DFT results

We ran GGA-PBE on monoclinic NbHfO₄ (space group Pc) and found that its average distance d_avg from Nb to the 7 nearest atoms is 2.120 Å.